Compound & Case & Method & Work function [eV] \\
\hline
HfTiSi2 & slab model of the (010) surface, about 10 Å thick, orientation given in the ordered crystal's axes, with niobium in place of the outermost hafnium & RPBE & 3.76 \\